{"formula": "PbZnO2", "sg": "P4mm", "case": "two-dimensional crystal, 2 monolayers", "xc": "HSE06", "remark": "doubtful", "ionization energy [eV]": 4.94}
{"formula": "LiSrTiH6", "sg": "F-43m", "xc": "r2SCAN", "largest atomic spin magnetic moment [Bohr magnetons]": 0.523}
{"formula": "aluminum nitride", "xc": "PBE", "a-axis length [Å]": 3.132, "c lattice constant [Å]": 5.024, "theoretical density [g cm⁻³]": 3.190, "average nearest-neighbor distance [Å]": 1.904, "mean nearest-neighbour (NN) distance of aluminum for a coordination number of 4 [Å]": 1.907, "experiment": "a = 3.112 Å (wurtzite), density = 3.25 g/cm³ (hexagonal, 293 K)"}
{"formula": "Ni5Ag2(100) surface", "sg": "C2/m", "case": "5.1 Å thick film", "xc": "EAM (force field)", "surface formation energy [J/m²]": 1.37}